First-principles data

r²SCANh predicts that AuFeF6 (space group R-3, #148) has a computed band gap of 2.36 eV.
PET-OMat-S (machine-learned potential) gives ZnCd2Mg3Se6 (space group P-4m2, #115) (remark: without LO-TO splitting) a highest zone-center phonon of 313 cm⁻¹.
PET-OMat-S (machine-learned potential) predicts that ordered In0.75Ga0.25P0.25As0.75 (space group P3m1, #156) (remark: without LO-TO splitting) has a highest zone-center phonon of 299 cm⁻¹.
PBE0 gives TiAuAl (space group F-43m) (on the lattice of ZrAuAl) a computed band gap of 1.86 eV.